First-principles data

Calculations on NbMoCN in P-6m2, #187 with DFT-r2SCAN yield a lattice constant a of 2.938 Å and a lattice constant c of 11.47 Å.

With DFT-HSE06, we obtain for Se substituting for S (6-fold site) in RaCrS2 in P4/nmm (1 in 16) a net spin moment of the cell of 32 μB and a largest spin moment on one atom of 3.489 μB.

Calculations on Sb substituting for Sn in Rh3Sn in Pm-3m (1 in 8) with r2SCAN+SOC yield a density of states within about 0.4 eV of the Fermi level of 0.977 states/eV per atom.

With HISS+SOC, we obtain for a slab cut parallel to the (110) plane of Sc2PtPd (about 9 Å thick, with Ni for the outermost Pd) a calculated band gap of 0.00 eV.

Calculations on a (110) slab of TaRuCoZn in F-43m, #216 (16.9 Å film) with TASK yield a calculated band gap of 0.00 eV.

With DFT-r2SCAN, we obtain for LiZn2GaO4 in I-42m, #121 a calculated widest gap near the Fermi level of 2.354 eV and a calculated gap between filled and empty levels of 2.354 eV.

With DFT-r2SCAN, we obtain for a neutral Zn vacancy in Ni5ZnAl2 in Cmmm (32-atom cell) a mean outward shift of the defect site's first shell of neighbours of -0.056 Å and a largest shift of a host atom of 0.099 Å.

Calculations on K2MnReF12 in R-3m with DFT-HSE06 yield a net moment of 0.25 μB per atom.

Calculations on Cd_{Au} (6-fold site) in Ni2AuIn2 in P3m1, #156 (1 in 6) with DFT-PBEsol yield a density of states within about 0.4 eV of the Fermi level of 0.554 states/eV per atom.

Calculations on Ru5Rh7 in P2/m, #10 with DFT-r2SCAN yield a lattice constant a of 5.360 Å, a lattice constant b of 3.787 Å and a lattice constant c of 8.489 Å.

With optB86b-vdW, we obtain for neutral Ga_{Hf} in Hf3Rh2NiGa3 in P31m, #157 (27-atom cell, from the pure elements) (remark: doubtful: it includes the strain energy of another functional's geometry) a defect formation energy of 1.44 eV.

Calculations on Co_{Fe} in Y2FeZnC in P4/mmm, #123 (1 in 6) with SevenNet-l3i5 (machine-learned potential) yield a substitution energy of -0.33 eV.